Compound & Space group & Method & Heat of formation [eV per atom] & experiment \\
\hline
lanthanum aluminum oxide & P21/m, No. 11 & GAM & -2.78 & La2Al2O6 (R-3c): formation enthalpy = -3588 kJ/mol, or -3.7185 eV/atom (298 K) \\
La3Pt2CuIn3 & P-62m, No. 189 & GAM & -0.61 & - \\
ZrAuPb & Pnma, No. 62 & r2SCAN & -0.24 & - \\
MgCdHg2Se4 & P3m1 & PET-OMAD-S (machine-learned potential) & -0.54 & - \\